Within r2SCAN-D4//PBE0-D3(BJ), the gas-phase reaction Al(N(CH3)2)2(MeCp) → Al(N(CH3)2)(CH3N)(MeCp) + CH3 (remark: not checked against measurements) is found to have an enthalpy of reaction at 298 K of 307.5 kJ mol⁻¹.
Within ωB97M-V//ωB97X-D3(BJ), the gas-phase abstraction Ru(EtCp)2 + CH3 → Ru(cyclo[C(CHCH3)CHCHCHCH])(EtCp) + CH4 (remark: this method missed its lab check on transition metals' reaction enthalpies) is found to have a ΔH_rxn at 298 K of -59.9 kJ mol⁻¹, a reaction free energy ΔG at 100 °C and 1 bar of -63.3 kJ mol⁻¹, a reaction free energy ΔG at 200 °C and 1 bar of -63.9 kJ mol⁻¹, a reaction free energy ΔG at 300 °C and 1 bar of -64.5 kJ mol⁻¹ and a reaction free energy ΔG at 400 °C and 1 bar of -65.0 kJ mol⁻¹.
Within PBE0-D3(BJ), the gas-phase reaction InH2(OEt) → InH + EtOH (remark: not checked against measurements) is found to have an enthalpy of reaction at 298 K of 38.7 kJ mol⁻¹ and a reaction entropy ΔS_r (298 K, 1 bar) of 126 J/(mol K).
Within ωB97M-V//PBE0-D3(BJ), the gas-phase reaction Rh(EtCp)(C2H4)2 + NH3 → Rh(NH2)(C2H4)2 + EtCpH (remark: not checked against measurements) is found to have an enthalpy of reaction at 298 K of 212.1 kJ mol⁻¹, a reaction free energy at 298 K and 1 bar of 198 kJ mol⁻¹, a reaction free energy at 500 K and 1 bar of 187 kJ mol⁻¹ and a reaction free energy at 700 K and 1 bar of 175 kJ mol⁻¹.
Within CCSD(T)//PBE0-D3(BJ), the gas-phase reaction Al(MeCp)(CH3)2 → Al(MeCp)(CH3) + CH3 (remark: not checked against measurements) is found to have an enthalpy of reaction at 298 K of 321.4 kJ mol⁻¹.
the gas-phase reaction TeHF → Te + HF was studied in ωB97M(2)//PBE0-D3(BJ) (remark: not checked against measurements; spin-orbit coupling is treated only roughly), where its enthalpy of reaction at 298 K equals 45.9 kJ mol⁻¹.
the gas-phase reaction Pb(OMe)4 → PbH(OMe)3 + HCHO was studied in r2SCAN-D4//PBE0-D3(BJ) (remark: not checked against measurements), where its enthalpy of reaction at 298 K equals 68.3 kJ mol⁻¹.
the SiCl3 + HCl abstraction channel of the gas-phase H + SiCl4 reaction was studied in PW6B95-D3(BJ)//ωB97X-D3(BJ), where its ΔH_rxn at 298 K equals 21.3 kJ mol⁻¹.
the gas-phase ligand exchange Rh(CH2CHCH2)(CO)2 + Si2H6 → RhH(CO)2 + CH2CHCH2SiH2SiH3 was studied in CCSD(T)//ωB97X-D3(BJ) (remark: not checked against measurements), where its ΔH_rxn at 298 K equals 125.1 kJ mol⁻¹.
Within r2SCAN-D4//PBE0-D3(BJ), the gas-phase reaction SiClF3 → SiF3 + Cl is found to have an enthalpy of reaction at 298 K of 480.1 kJ mol⁻¹.
Within ωB97M-V//ωB97X-D3(BJ), the gas-phase reaction Ru(cyclo[CHCHCHCHN])(EtCp) + SiF(OSiH3)3 → Ru(EtCp)F + Si(OSiH3)3(cyclo[NCHCHCHCH]) (second reactant: a molecular model of a fluoride; surface modeled: silica) (remark: not checked against measurements) is found to have a ΔH_rxn at 298 K of 237.4 kJ mol⁻¹, a reaction free energy ΔG at 100 °C and 1 bar of 223.8 kJ mol⁻¹, a reaction free energy ΔG at 200 °C and 1 bar of 221.2 kJ mol⁻¹, a reaction free energy ΔG at 300 °C and 1 bar of 218.7 kJ mol⁻¹ and a reaction free energy ΔG at 400 °C and 1 bar of 216.4 kJ mol⁻¹.
Within PW6B95-D3(BJ)//ωB97X-D3(BJ), the addition channel of the gas-phase OsO4 + HCl reaction leading to OsO3(OH)Cl (remark: not checked against measurements) is found to have a ΔH_rxn at 298 K of 56.8 kJ mol⁻¹.
Within PW6B95-D3(BJ)//ωB97X-D3(BJ), the gas-phase ligand exchange TaF5 + BCl3 → TaClF4 + BCl2F (remark: not checked against measurements) is found to have a ΔH_rxn at 298 K of -33.1 kJ mol⁻¹.
the gas-phase reaction cyclo[C(CH(CH3)2)CH2CH2C(CH3)CHCH] → cyclo[C(CH(CH3)2)CHCH2C(CH3)CHCH] + H was studied in PBE0-D3(BJ) (remark: not checked against measurements), where its enthalpy of reaction at 298 K equals 297.3 kJ mol⁻¹ and its reaction entropy ΔS at T = 298 K and p = 1 bar equals 117 J/(mol K).
Within ωB97M-V//PBE0-D3(BJ), the gas-phase reaction Ru(acac)2(cod) + NH3 → Ru(NH2)(acac)(cod) + Hacac (acac: acetylacetonato, cod: 1,5-cyclooctadiene) (remark: not checked against measurements) is found to have an enthalpy of reaction at 298 K of 139.4 kJ mol⁻¹, a reaction free energy at 298 K and 1 bar of 122 kJ mol⁻¹, a reaction free energy at 500 K and 1 bar of 108 kJ mol⁻¹ and a reaction free energy at 700 K and 1 bar of 93 kJ mol⁻¹.
the gas-phase silylation reaction ScBr3 + Si2H6 → Sc(SiH3)Br2 + SiH3Br was studied in CCSD(T)//ωB97X-D3(BJ) (remark: not checked against measurements), where its ΔH_rxn at 298 K equals 140.4 kJ mol⁻¹.
Within PW6B95-D3(BJ)//ωB97X-D3(BJ), the gas-phase oxidative addition of H2O to IrCl(CO)2 to form IrH(OH)Cl(CO)2 (remark: the same calculation in ωB97M-V missed its lab check on transition metals' reaction enthalpies) is found to have a ΔH_rxn at 298 K of -29.4 kJ mol⁻¹.
the gas-phase reaction Te(OiPr)2 + NH3 → Te(NH2)(OiPr) + iPrOH was studied in PBE0-D3(BJ) (remark: not checked against measurements), where its enthalpy of reaction at 298 K equals 8.0 kJ mol⁻¹ and its reaction entropy ΔS_r (298 K, 1 bar) equals 42 J/(mol K).
the gas-phase reaction In(NEt2)3 + NH3 → In(NH2)(NEt2)2 + HNEt2 was studied in ωB97M-V//PBE0-D3(BJ) (remark: not checked against measurements), where its enthalpy of reaction at 298 K equals -0.8 kJ mol⁻¹, its reaction free energy at 298 K and 1 bar equals -15 kJ mol⁻¹, its reaction free energy at 500 K and 1 bar equals -26 kJ mol⁻¹ and its reaction free energy at 700 K and 1 bar equals -38 kJ mol⁻¹.
the gas-phase reaction CHCCHCCCHCHO → CHCCHCCCHCO + H was studied in CCSD(T)//PBE0-D3(BJ) (remark: not checked against measurements), where its enthalpy of reaction at 298 K equals 316.1 kJ mol⁻¹.
Within optB88-vdW//PBE0-D3(BJ), the gas-phase reaction CH2CHCHCHCCH → CH2CHCHCCCH + H (remark: not checked against measurements) is found to have an enthalpy of reaction at 298 K of 397.3 kJ mol⁻¹.
Within r2SCAN-D4//PBE0-D3(BJ), the gas-phase reaction AsH2(NiPr2) → AsH + HNiPr2 (remark: not checked against measurements) is found to have an enthalpy of reaction at 298 K of 108.6 kJ mol⁻¹.
Within PBE0-D3(BJ)//ωB97X-D3(BJ), the gas-phase reaction HN(CH3)2 + cyclo[OSiH2OSiH2] → CH3N(CH3)SiH2OSiH2OH (second reactant: a molecular model of a siloxane ring of two Si; surface modeled: silica) (remark: not checked against measurements) is found to have a ΔH_rxn at 298 K of -91.0 kJ mol⁻¹.
the gas-phase oxidative addition RhCl(CO) + N2H4 → Rh(NH2)2Cl(CO) was studied in r2SCAN-D4//ωB97X-D3(BJ) (remark: the same calculation in ωB97M-V missed its lab check on transition metals' reaction enthalpies), where its ΔH_rxn at 298 K equals -232.2 kJ mol⁻¹.
the gas-phase reaction Mo(NMe2)5 → MoH(NMe2)4 + MeN=CH2 was studied in ωB97M-V//PBE0-D3(BJ) (remark: not checked against measurements), where its enthalpy of reaction at 298 K equals 114.6 kJ mol⁻¹, its reaction free energy at 298 K and 1 bar equals 56 kJ mol⁻¹, its reaction free energy at 500 K and 1 bar equals 15 kJ mol⁻¹ and its reaction free energy at 700 K and 1 bar equals -24 kJ mol⁻¹.
the gas-phase reaction RhCl(CO)2 → Rh(CO)2 + Cl was studied in optB88-vdW//PBE0-D3(BJ) (remark: not checked against measurements), where its enthalpy of reaction at 298 K equals 363.8 kJ mol⁻¹.
the gas-phase reaction Zn(C2H5)Cl → ZnCl + C2H5 was studied in PBE0-D3(BJ) (remark: not checked against measurements), where its enthalpy of reaction at 298 K equals 275.4 kJ mol⁻¹ and its reaction entropy ΔS at T = 298 K and p = 1 bar equals 169 J/(mol K).
Within CCSD(T)//PBE0-D3(BJ), the gas-phase reaction InCl2(NiPr2) → InHCl2 + iPrN=CMe2 (remark: not checked against measurements) is found to have an enthalpy of reaction at 298 K of 81.1 kJ mol⁻¹.
Within PW6B95-D3(BJ)//ωB97X-D3(BJ), the homogeneous gas-phase protolytic reaction between InF3 and HCl producing InClF2 and HF is found to have a ΔH_rxn at 298 K of -61.8 kJ mol⁻¹.
the homogeneous gas-phase protolytic reaction between Ga(C2H5)3 and CH3OH producing Ga(C2H5)2(CH3O) and C2H6 was studied in ωB97M-V//ωB97X-D3(BJ), where its ΔH_rxn at 298 K equals -92.5 kJ mol⁻¹, its reaction free energy ΔG at 100 °C and 1 bar equals -89.7 kJ mol⁻¹, its reaction free energy ΔG at 200 °C and 1 bar equals -88.8 kJ mol⁻¹, its reaction free energy ΔG at 300 °C and 1 bar equals -87.8 kJ mol⁻¹ and its reaction free energy ΔG at 400 °C and 1 bar equals -86.7 kJ mol⁻¹.
Within ωB97M-V//PBE0-D3(BJ), the gas-phase reaction SiF3(NMe2) → SiHF3 + MeN=CH2 (remark: not checked against measurements) is found to have an enthalpy of reaction at 298 K of 170.6 kJ mol⁻¹, a reaction free energy at 298 K and 1 bar of 123 kJ mol⁻¹, a reaction free energy at 500 K and 1 bar of 90 kJ mol⁻¹ and a reaction free energy at 700 K and 1 bar of 57 kJ mol⁻¹.
Within ωB97M-V//PBE0-D3(BJ), the gas-phase reaction BH2Br → BBr + H2 (remark: not checked against measurements) is found to have an enthalpy of reaction at 298 K of 275.2 kJ mol⁻¹.